- pair of neutral P and Sr atoms in vacuum, lowest electronic state located, positive if the negative end points away from Sr: scalar-relativistic r2SCAN dipole moment at a separation of 1.1 Å 3.13 D, dipole moment at a separation of 1.2 Å 1.11 D, dipole moment at a separation of 1.3 Å 1.39 D, dipole moment at a separation of 1.4 Å 1.43 D, dipole moment at a separation of 1.5 Å 1.02 D, dipole moment at a separation of 1.6 Å 0.24 D
- gaseous Mo(nPr)Cl5: PBE0-D3(BJ) electric dipole moment 4.69 D, highest occupied molecular orbital eigenvalue, ε_HOMO -7.70 eV, theoretical ΔE_HOMO-LUMO 2.79 eV, zero-point energy (ZPE) 264.9 kJ/mol, standard entropy S° at 298 K 485 J/(mol K), harmonic ν̃ of the most intense IR band 395 cm-1
- pair of neutral Br and Xe atoms in vacuum, lowest electronic state located, positive if the negative end points away from Xe: scalar-relativistic r2SCAN dipole moment at a separation of 0.7 Å -1.02 D, dipole moment at a separation of 0.8 Å -0.51 D, dipole moment at a separation of 0.9 Å -0.12 D, dipole moment at a separation of 1 Å -0.06 D, dipole moment at a separation of 1.1 Å -0.17 D, dipole moment at a separation of 1.2 Å -0.24 D
- gaseous BeH2, name: beryllium dihydride: ωB97M-V without VV10//ωB97X-D3(BJ) μ 0.00 D
- an isolated pair of neutral Cu and Zr atoms, lowest electronic state found, positive if the Zr end is positive: scalar-relativistic r2SCAN dipole moment at a separation of 1.2 Å 5.07 D, dipole moment at a separation of 1.3 Å 4.92 D, dipole moment at a separation of 1.4 Å 4.83 D, dipole moment at a separation of 1.5 Å 4.73 D, dipole moment at a separation of 1.6 Å 4.59 D, dipole moment at a separation of 1.8 Å 2.17 D
- gaseous B(iPr)Cl2, name: dichloro(isopropyl)borane: ωB97M-V without VV10//ωB97X-D3(BJ) μ 1.47 D
- gaseous SnH3(nPr): PBE0-D3(BJ) electric dipole moment 0.97 D, highest occupied molecular orbital eigenvalue, ε_HOMO -7.81 eV, theoretical ΔE_HOMO-LUMO 7.56 eV, zero-point energy (ZPE) 297.6 kJ/mol, standard entropy S° at 298 K 354 J/(mol K), harmonic ν̃ of the most intense IR band 1924 cm-1
- gaseous Ru(OMe), name: methoxoruthenium: ωB97M-V without VV10//ωB97X-D3(BJ) μ 2.91 D
- pair of neutral Cu and Xe atoms in vacuum, lowest electronic state located, positive if the negative end points away from Xe: scalar-relativistic r2SCAN dipole moment at a separation of 0.3 Å -1.50 D, dipole moment at a separation of 0.35 Å 0.45 D, dipole moment at a separation of 0.4 Å -1.07 D, dipole moment at a separation of 0.45 Å 0.27 D, dipole moment at a separation of 0.5 Å -0.36 D, dipole moment at a separation of 0.6 Å -2.20 D
- gaseous YOF, name: fluorooxoyttrium: ωB97M-V without VV10//ωB97X-D3(BJ) μ 7.79 D
- gaseous SiHCl2SiClF2: ωB97X-D3(BJ) dipole moment μ 1.01 D
- gaseous Ru(NH2)(OH)F4: ωB97X-D3(BJ) (remark: spin-contaminated) dipole moment μ 6.68 D
- gaseous CoCl(CO)2, name: dicarbonylchlorocobalt: ωB97M-V without VV10//ωB97X-D3(BJ) μ 4.38 D
- gaseous Al(C2H5)2(EtCp): PBE0-D3(BJ) dipole moment μ 1.04 D, orbital energy of the HOMO, ε_HOMO -5.93 eV, theoretical E_LUMO − E_HOMO 5.62 eV, zero-point energy (ZPE) 708.5 kJ/mol, standard entropy S° at 298 K 510 J/(mol K)
- pair of neutral Lu and Os atoms in vacuum, lowest electronic state located, positive if the negative end points away from Os: scalar-relativistic r2SCAN dipole moment at a separation of 1 Å -3.34 D, dipole moment at a separation of 1.1 Å -3.55 D, dipole moment at a separation of 1.2 Å -3.70 D, dipole moment at a separation of 1.3 Å -3.70 D, dipole moment at a separation of 1.4 Å -3.52 D, dipole moment at a separation of 1.5 Å -3.34 D
- gaseous BBr2Cl: ωB97X-D3(BJ) dipole moment μ 0.04 D
- gaseous Pb(OMe)4: PBE0-D3(BJ) electric dipole moment 0.03 D, highest occupied molecular orbital eigenvalue, ε_HOMO -7.80 eV, theoretical ΔE_HOMO-LUMO 4.72 eV, zero-point energy (ZPE) 432.0 kJ/mol, standard entropy S° at 298 K 532 J/(mol K), harmonic ν̃ of the most intense IR band 1075 cm-1
- gaseous GeF4, from the crystal with space group I-43m, 1 formula unit per primitive cell: rev-vdW-DF2 dipole moment μ 0.00 D, lowest vibrational frequency in the harmonic approximation 184 cm-1, d_avg(Ge–F) 1.713 Å
- gaseous Co(CO)3(NO): PBE0-D3(BJ) dipole moment μ 0.16 D, orbital energy of the HOMO, ε_HOMO -7.12 eV, theoretical E_LUMO − E_HOMO 5.08 eV, zero-point energy (ZPE) 85.8 kJ/mol, standard entropy S° at 298 K 400 J/(mol K)
- gaseous ZnBr, name: zinc monobromide: ωB97M-V without VV10//ωB97X-D3(BJ) μ 2.60 D
- gaseous [InCl2(NEtMe)]2: PBE0-D3(BJ) electric dipole moment 0.90 D, highest occupied molecular orbital eigenvalue, ε_HOMO -7.95 eV, theoretical ΔE_HOMO-LUMO 6.15 eV, zero-point energy (ZPE) 598.2 kJ/mol, standard entropy S° at 298 K 652 J/(mol K), harmonic ν̃ of the most intense IR band 375 cm-1
- gaseous SiF2Cl2, name: dichlorodifluorosilane: ωB97M-V without VV10//ωB97X-D3(BJ) μ 0.70 D, mean static electronic polarisability 7.33 Å³
- gaseous Hf(NMe2)3(OPh): PBE0-D3(BJ) electric dipole moment 1.71 D, highest occupied molecular orbital eigenvalue, ε_HOMO -6.07 eV, theoretical ΔE_HOMO-LUMO 5.73 eV, zero-point energy (ZPE) 887.9 kJ/mol, standard entropy S° at 298 K 672 J/(mol K), harmonic ν̃ of the most intense IR band 2970 cm-1
- gaseous CuF, name: copper monofluoride: ωB97M-V without VV10//ωB97X-D3(BJ) μ 5.33 D
- gaseous ZrF(NMe2)2, name: bis(dimethylamido)fluorozirconium: ωB97M-V without VV10//ωB97X-D3(BJ) μ 2.38 D
- an isolated pair of neutral C and Hf atoms, lowest electronic state found, positive if the Hf end is positive: scalar-relativistic r2SCAN dipole moment at a separation of 0.5 Å 0.45 D, dipole moment at a separation of 0.6 Å 0.97 D, dipole moment at a separation of 0.7 Å -0.57 D, dipole moment at a separation of 0.8 Å 0.22 D, dipole moment at a separation of 0.9 Å 1.59 D, dipole moment at a separation of 1 Å -0.93 D
- gaseous Ag(allyl): PBE0-D3(BJ) electric dipole moment 2.36 D, highest occupied molecular orbital eigenvalue, ε_HOMO -5.59 eV, theoretical ΔE_HOMO-LUMO 3.50 eV, zero-point energy (ZPE) 181.3 kJ/mol, standard entropy S° at 298 K 322 J/(mol K), harmonic ν̃ of the most intense IR band 894 cm-1
- gaseous GaCl3(PH3): PBE0-D3(BJ) electric dipole moment 5.82 D, highest occupied molecular orbital eigenvalue, ε_HOMO -8.70 eV, theoretical ΔE_HOMO-LUMO 7.41 eV, zero-point energy (ZPE) 80.7 kJ/mol, standard entropy S° at 298 K 400 J/(mol K), harmonic ν̃ of the most intense IR band 427 cm-1
- an isolated pair of neutral As and Se atoms, lowest electronic state found, positive if the Se end is positive: scalar-relativistic r2SCAN dipole moment at a separation of 1.2 Å 0.92 D, dipole moment at a separation of 1.3 Å 0.88 D, dipole moment at a separation of 1.4 Å 0.80 D, dipole moment at a separation of 1.5 Å 0.68 D, dipole moment at a separation of 1.6 Å 0.51 D, dipole moment at a separation of 1.8 Å 0.09 D
- gaseous AlClBr2, name: dibromochloroaluminium: ωB97M-V without VV10//ωB97X-D3(BJ) μ 0.18 D
- gaseous RuO2F, name: fluorodioxoruthenium: ωB97M-V without VV10//ωB97X-D3(BJ) μ 0.43 D
- gaseous V(SiMe3)Cl3: PBE0-D3(BJ) electric dipole moment 2.33 D, highest occupied molecular orbital eigenvalue, ε_HOMO -7.14 eV, theoretical ΔE_HOMO-LUMO 3.70 eV, zero-point energy (ZPE) 302.9 kJ/mol, standard entropy S° at 298 K 508 J/(mol K), harmonic ν̃ of the most intense IR band 851 cm-1